We ran r2SCAN+rVV10 on the cesium sodium hafnium bromide CsNaHfBr6 [#163] and found that its main component Vzz of the EFG tensor at Cs is -4.40 ×10²¹ V/m², its asymmetry parameter η of the Cs EFG tensor is 0.00, its modulus of the cesium nuclear quadrupole coupling e²Qq/h is 0.365 MHz, its max. NQR freq. (Cs) is 0.078 MHz, its main component Vzz of the EFG tensor at Na is 0.174 ×10²¹ V/m² and its asymmetry parameter η of the Na EFG tensor is 0.00.
When K2Pd(IO3)6 [#148] is calculated with r2SCAN meta-GGA, the main component Vzz of the EFG tensor at K is 1.59 ×10²¹ V/m², the asymmetry parameter η of the K EFG tensor is 0.00, the modulus of the potassium nuclear quadrupole coupling e²Qq/h is 2.32 MHz, the max. NQR freq. (K) is 1.16 MHz, the main component Vzz of the EFG tensor at I is -55.7 ×10²¹ V/m² and the asymmetry parameter η of the I EFG tensor is 0.32.